Calculated properties

IrO2 [P42/mnm] by DFT-r2SCAN -> enthalpy of formation -0.93 eV/atom [observed: formation enthalpy = -249.4 kJ/mol, or -0.8616 eV/atom (tetragonal, 298 K)]